Simulation summary

Task: estimate the r2SCAN+rVV10 and r2SCAN result for TlSbP₂S₆ (P2₁).
Answer: C11 39.3 GPa, C12 15.4 GPa, C13 16.1 GPa, C22 24.2 GPa, C23 18.4 GPa and C33 35.0 GPa

Q: What does r2SCAN+rVV10 and HSE06 give for C16H12Cl2CoN8 (P-1)?
A: The static dielectric constant ε_0 is 3.6.

Task: estimate the DFT (r2SCAN) result for Ca5SnS6 (C2/m).
Answer: wavenumber of the most intense infrared band 218 cm-1, I_IR of the strongest band 980 km/mol, infrared intensity sum 6171 km/mol and highest LO frequency of the IR-active modes 333 cm-1

Task: estimate the DFT (r2SCAN) result for MgZn2WN4 (I-42m) (at 600 K).
Answer: κ_ph 17 W m⁻¹ K⁻¹, phonon thermal conductivity of the isotopically pure crystal 17 W m⁻¹ K⁻¹, κ_lat (grain size 100 nm) 8.5 W m⁻¹ K⁻¹, lattice contribution to the thermal diffusivity 5.5 mm²/s, C_V/V 3.06 MJ/(m³ K) and heat-capacity-weighted relative anharmonic linewidth (% of phonon frequency) 2.2

Q: What does r2SCAN+U give for Zn₂MnTeO₆ (C2/c) (at 300 K)?
A: The median mean free path of heat-carrying phonons is 100 nm, the median v_g of heat-carrying phonons is 2.9 km s⁻¹ and the median heat-carrier lifetime is 26 ps.

Q: What does DFT (r2SCAN) give for double half-Heusler Ti₂Ni₂InSb?
A: The square root of the c-axis mean-square displacement (MSD) of Sb at 298 K is 0.066 Å and the rms displacement of Sb perpendicular to c at 298 K is 0.065 Å.

Q: What does r2SCAN+rVV10 give for DyAgTe₂ (P4̄2₁m) (at 300 K)?
A: The size of cubic forces relative to harmonic forces in per cent for classical thermal motion is 23, the 4ph percentage of the scattering rate of heat-carrying modes is 12 and the percent of lattice heat conduction due to interband phonon tunneling is 13.

Task: estimate the r2SCAN+U result for double perovskite Ca₂FeSbO₆.
Answer: vibrational free energy at 50 K 64 meV per atom, vibrational free energy at 100 K 63 meV per atom, vibrational free energy at 200 K 55 meV per atom, vibrational free energy at 298 K 39 meV per atom, vibrational free energy at 600 K -46 meV per atom and vibrational free energy at 1000 K -214 meV per atom

Task: estimate the HSE06 with spin–orbit coupling result for electrons in the conduction band of ScAl₂CON (R3̄m).
Answer: max. power factor/τ (T = 300 K) 16 ×10¹⁰ W/(m K² s), max. power factor/τ (T = 600 K) 28 ×10¹⁰ W/(m K² s) and max. power factor/τ (T = 900 K) 44 ×10¹⁰ W/(m K² s)

Task: estimate the r2SCAN+rVV10 result for Sr₃Al₂As₄ (C2/c).
Answer: 1D u_rms(Sr) at 298 K 0.107 Å, 1D u_rms(Al) at 298 K 0.091 Å and 1D u_rms(As) at 298 K 0.092 Å

Q: What does DFT (r2SCAN) give for Ag₃RhF₆ (C2/m)?
A: The electron Fröhlich parameter α_e is 2.80, the stabilisation energy of the electron polaron is 76 meV, the electron polaron effective mass is 1.1 m_e, the dimensionless Fröhlich hole–phonon coupling constant is 7.47 and the average LO phonon energy is 26 meV.

Task: estimate the HSE06 with spin–orbit coupling result for electrons in the conduction band of Ba₂MgSeO₆ (Fm3̄m).
Answer: absolute Seebeck coefficient S(T = 600 K) at doping level N = 1e+18 cm⁻³ -447 μV/K, absolute Seebeck coefficient S(T = 600 K) at doping level N = 1e+19 cm⁻³ -254 μV/K and absolute Seebeck coefficient S(T = 600 K) at doping level N = 1e+20 cm⁻³ -94 μV/K

Q: What does DFT (r2SCAN) give for Ag3AsO4 (P-43n) (remark: has imaginary modes; may be too low, without LO-TO splitting)?
A: The maximum phonon frequency is 784 cm-1.

Task: estimate the DFT (r2SCAN) result for ZnTa₂O₆ (Imm2).
Answer: k²_max (thickness-shear mode) 29.1 %, largest effective transverse piezoelectric coefficient of a clamped film 5.64 C/m² and highest piezoelectric harvester figure of merit 56.1 GPa

Q: What does DFT (r2SCAN) give for Zr₂Ru₃Sb₂ (R3m) (remark: signs depend on the cell's orientation)?
A: The piezoelectric constant e15 is 0.20 C/m², the piezoelectric constant e22 is 0.31 C/m², the piezoelectric constant e31 is -0.08 C/m² and the piezoelectric constant e33 is -0.03 C/m².

Q: What does r2SCAN+rVV10 give for BaSrAuP (F4̄3m) (at 300 K)?
A: The median mean free path of heat-carrying phonons is 3.1 nm, the median v_g of heat-carrying phonons is 1.6 km s⁻¹ and the median heat-carrier lifetime is 2.9 ps.